Computed values

| Crystal | Method | Remark | Result |
|---|---|---|---|
| non-crystalline Si0.75C0.16N0.09 (ρ = 2.227 g/cm³) | r2SCAN with HSE06's shift | a learned potential made the glass; this method failed a lab check: refractive index | n(633 nm) 3.575 |
| amorphous Si60C40 at 2.644 g/cm³ | r2SCAN+rVV10 | a learned potential made the glass | elastic modulus 218 GPa; average bond distance 2.020 Å; formation energy relative to the pure elements 0.214 eV/atom; pressure P -6.8 GPa |
| non-crystalline ZrO2-Bi2O3-TiO2 (22.5 mol% TiO2 and 18.3 mol% Bi2O3, balance ZrO2) | r2SCAN+rVV10 | a learned potential made the glass | mass density 6.290 g/cm³; elastic modulus 93.7 GPa; mean cationic coordination number ⟨CN⟩ 5.95; average bond distance 2.146 Å; formation energy relative to the pure elements -2.94 eV/atom |
| amorphous Hf52Lu43Zr5 oxide | r2SCAN | a learned potential made the glass | static dielectric constant 17.1 |
| non-crystalline Ta2O5-Bi2O3-TiO2 (36.4 mol% Bi2O3 and 18.2 mol% TiO2, balance Ta2O5) | r2SCAN with HSE06's shift | a learned potential made the glass | calculated Tauc band gap 3.98 eV; n(633 nm) 2.282 |
| amorphous Si94Al6 oxynitride with 13% N | r2SCAN | a learned potential made the glass | static dielectric constant 4.46 |
| non-crystalline Si3N4 | r2SCAN | a learned potential made the glass | static dielectric constant 9.34 |
| amorphous Ga28As22In5Se45 | r2SCAN with HSE06's shift | a learned potential made the glass | n(1550 nm) 2.888 |
| non-crystalline Se62S27P11 | r2SCAN | a learned potential made the glass | static dielectric constant 7.38 |
| non-crystalline Bi2O3-doped TiO2 (9.3 mol% Bi2O3) | r2SCAN with HSE06's shift | a learned potential made the glass | calculated Tauc band gap 3.65 eV; n(633 nm) 2.464 |
| non-crystalline S40Sb32Ge18Ga10 | r2SCAN with HSE06's shift | a learned potential made the glass | n(1550 nm) 3.895 |
| non-crystalline Se47Sb26Ge18Te9 | r2SCAN with HSE06's shift | a learned potential made the glass; this method failed a lab check: Tauc gap, between like materials | calculated Tauc band gap 1.03 eV |
| non-crystalline La2O3/Ta2O5-doped HfO2 (2.6 mol% La2O3 and 2.6 mol% Ta2O5) | r2SCAN+rVV10 | a learned potential made the glass | mass density 9.072 g/cm³; elastic modulus 143 GPa; mean cationic coordination number ⟨CN⟩ 6.37; average bond distance 2.117 Å; formation energy relative to the pure elements -3.70 eV/atom |
| non-crystalline Si0.79B0.21OxNy (N/(N+O) = 0.71) | r2SCAN with HSE06's shift | a learned potential made the glass | calculated Tauc band gap 4.59 eV; n(633 nm) 1.867 |
| non-crystalline B2O3-Al2O3-SiO2 (34.7 mol% B2O3 and 26.6 mol% Al2O3, balance SiO2) | r2SCAN | a learned potential made the glass | static dielectric constant 5.01 |
| amorphous Hf65Al35 oxynitride with 50% N | r2SCAN+rVV10 | a learned potential made the glass | mass density 8.224 g/cm³; elastic modulus 176 GPa; mean cationic coordination number ⟨CN⟩ 5.32; average bond distance 2.055 Å; formation energy relative to the pure elements -2.53 eV/atom |